First-principles data

We ran r²SCAN+rVV10 on the reaction HfCp(NMe2)3 → C11H22HfN3* + H* (by C-H scission; HfCp(NMe2)3 = (cyclopentadienyl)tris(dimethylamido)hafnium) on bare Mo(110) (1.12 nm² cell) (remark: crowded by its periodic images) and found that its Bader charge of the reacting Mo atom at the transition state is 0.17 e, its Bader charge of the reacting C atom at the transition state is 0.15 e and its Bader charge of the reacting H atom at the transition state is -0.17 e.